Computed values

zinc-blende GeSi, point defect Ta_{Si}
functional: HSE06
minimum Ta–Ge interatomic distance in charge state 0: 2.50 Å
Ta off-site displacement, q = 0: 0.17 Å